| Compound | Symmetry | Functional | Result |
|---|---|---|---|
| Sr<sub>2</sub>Sc<sub>2</sub>(B<sub>2</sub>O<sub>5</sub>)(BO<sub>3</sub>)<sub>2</sub> | P-1, #2 | r²SCAN | Sr a-axis RMS displacement at 298 K 0.084 Å; rms vibrational amplitude of Sr in the b direction at 298 K 0.092 Å; √⟨u_c²⟩ of Sr at 298 K 0.085 Å; Sc a-axis RMS displacement at 298 K 0.069 Å; rms vibrational amplitude of Sc in the b direction at 298 K 0.068 Å; √⟨u_c²⟩ of Sc at 298 K 0.075 Å |
| K<sub>5</sub>Li<sub>2</sub>EuF<sub>10</sub> | Pnma, #62 | r²SCAN | K a-axis RMS displacement at 298 K 0.135 Å; rms vibrational amplitude of K in the b direction at 298 K 0.110 Å; √⟨u_c²⟩ of K at 298 K 0.126 Å; Li a-axis RMS displacement at 298 K 0.118 Å; rms vibrational amplitude of Li in the b direction at 298 K 0.108 Å; √⟨u_c²⟩ of Li at 298 K 0.109 Å |